Calculated properties

Task: estimate the r²SCAN result for tin at the Σ5 [001](210) symmetrical tilt grain boundary in fcc iridium (solute in place of Ir, solute density per area 1.21 nm⁻²).
Answer: shortest Sn–Ir interatomic distance 2.83 Å, Bader charge qB of the Sn impurity 1.05 e and grain boundary expansion relative to the clean boundary, measured along the boundary normal 0.06 Å

Q: What does HSE06 on r²SCAN geometries give for an O atom (bonded to 2 Ga and 1 Zn; to 1 In, 2 Ga and 1 Zn without the defect; 1.71 Å from the defect) at an O vacancy holding two H (charge +2; as one H on metal and a hydroxyl; the missing O was bonded to 1 Ga and 3 Zn; nearest metals Ga at 1.7 Å, Zn at 2.1 Å, Zn at 2.2 Å, Zn at 2.7 Å and Ga at 3.0 Å) in In-Ga-Zn oxide (amorphous, 1:3:2 metal atomic ratio) (remark: such values missed their lab check; a learned potential made the glass; includes a lasting rearrangement of the glass)?
A: The ¹⁷O quadrupole coupling C_Q (eQV_zz/h) is 3.38 MHz.

Q: What does LAK on r²SCAN geometries give for an O atom (bonded to 2 In and 2 Zn; 3.02 Å from the defect) at an O vacancy holding one H (charge -1; as H on metal; the missing O was bonded to 3 In and 1 Zn; nearest metals In at 1.9 Å, Zn at 2.3 Å, In at 2.3 Å, In at 2.5 Å and In at 3.7 Å) in In-Ga-Zn oxide (amorphous, 5:1:3 metal atomic ratio) (remark: such values missed their lab check; a learned potential made the glass; it may ionize in a larger cell; metals trap two of the electrons, and in HSE06 such forms are almost never as stable as charge +1)?
A: The ¹⁷O quadrupole coupling C_Q (eQV_zz/h) is 1.86 MHz.

Task: estimate the harmonic transition-state theory on r²SCAN+rVV10//rev-vdW-DF2 result for the reaction cyclo[CH2CHCHCHCHCH]* → C6H6* + H* on Al-terminated RuAl(100) (remark: the same calculation in rev-vdW-DF2 missed its lab check on barriers).
Answer: log10 kf(200 °C) in s⁻¹ 5.7, log10 kf(300 °C) in s⁻¹ 7.2, log10 kf(400 °C) in s⁻¹ 8.3 and log10 of the reverse reaction rate per site in s⁻¹ at unit coverages and 300 °C 5.6

Task: estimate the r²SCAN+rVV10//rev-vdW-DF2 result for CH3N(C)CH2CH2N(CH)CH3 on Al/Ni-terminated NiAl(110) (remark: the same calculation in rev-vdW-DF2 missed its lab check).
Answer: formation energy relative to CH4(g), NH3(g) and H2(g) 7.77 eV

Q: What does ωB97M-V//r²SCAN+rVV10 give for the reaction N-H* + PH3 → N-PH2* + H2 on amorphous Si3N4, surface groups: 4.3 NH2/nm² + 4.3 NH/nm² (1.16 nm² supercell) (remark: not checked against measurements; its edge-sharing tetrahedra may be unusually reactive; one patch of a glass that a learned potential made; the slab has a lower form)?
A: The reaction energy from the separated reactants to the adsorbed products is 0.18 eV, the reaction energy from the separated reactants to the separated products is 0.29 eV and the by-product desorption energy is 0.11 eV.

Q: What does LAK on r²SCAN geometries give for a Zn atom (bonded to 3 O; 3.07 Å from the defect) at an O vacancy (charge +2; the missing O was bonded to 1 In and 2 Ga; nearest metals In at 2.2 Å, Ga at 3.0 Å, Ga at 3.0 Å, Zn at 3.1 Å and Ga at 3.4 Å) in In-Ga-Zn oxide (amorphous, 1:1:2 metal atomic ratio) (remark: such values missed their lab check; a learned potential made the glass)?
A: The ⁶⁷Zn quadrupolar coupling constant C_Q is 54.0 MHz.

Task: estimate the r²SCAN+rVV10 result for a single copper adatom on two pseudomorphic layers of Co on Cu(111) (remark: not checked against measurements; the added element's arrangement is assumed).
Answer: adatom migration barrier for hopping in the most favourable direction 0.074 eV

Task: estimate the DFT-LDA result for oxygen-deficient antipolar Pbca ZrO2 with cation fractions of 6.25% Al and 6.25% Sc compensated by vacancies at 3.12% of the oxygen positions (σ = 0, single SQS configuration, Zr28Al2Sc2O62) (remark: not checked against measurements).
Answer: short lattice constant of the pseudocubic cell 4.988 Å, pseudocubic lattice parameter bpc, with apc ≤ bpc ≤ cpc 5.015 Å and largest pseudocubic lattice parameter 5.149 Å

Q: What does r²SCAN+rVV10 give for polar orthorhombic (Pca21) Hf0.5Zr0.5O2 with Gd on 3.12% of the cation sites and F on 1.56% of the anion sites (cell relaxed to zero stress, single Zr16Hf15GdO63F SQS, lowest-energy polarization inversion path found with no imposed uniformity, 32 f.u.) (remark: not checked against measurements)?
A: The barrier height for polarization switching is 54.7 meV per formula unit.

Q: What does B3LYP-D4/C-PCM with 12 explicit outer waters give for aqueous [Ru(C8H5O4)(OH)(H2O)4]⁺ (octahedral, doublet, ligand bound by 1 carboxyl O, protonated at carboxyl O; ligand, in any protonation state: phthalate)?
A: The Ru–O(ligand carboxyl) bond distance (mean) is 2.044 Å, the mean Ru–O(hydroxido) bond length is 1.960 Å, the average ruthenium–water bond length is 2.092 Å, the no. of H-bonds donated to outer H₂O is 7 and the number of solute–outer water hydrogen bonds with the solute as acceptor is 4.

Q: What does r²SCAN give for an In atom (bonded to 5 O; to 6 O without the defect; 3.61 Å from the defect) at an O vacancy holding two H (charge 0; as two H on metals; the missing O was bonded to 2 In and 2 Zn; nearest metals Zn at 1.8 Å, Zn at 2.0 Å, In at 2.2 Å, Ga at 3.4 Å and Ga at 3.5 Å) in melt-quenched amorphous InGaZnO4 (quench rate 270 K/ps) (remark: not checked against measurements; a learned potential made the glass; includes a lasting rearrangement of the glass; with the core hole its sign may differ)?
A: The initial-state In 1s binding energy relative to the average for indium in the defect-free film is 0.16 eV and the initial-state In 1s core-level shift (CLS) from the same atom's binding energy in the pristine structure is 0.53 eV.